First-principles data

With r2SCAN, we obtain for NbWAl₆ [P4/mmm, no. 123] (at a pressure of 4 GPa) (remark: without LO-TO splitting) an ω_max(Γ) of 395 cm^-1.
Calculations on w-BN [P6₃mc, no. 186] (-1% (101̄0) biaxial strain) with PBE yield a strain energy of 3.899 meV/atom and a mean in-plane stress (negative in compression) of -10.54 GPa.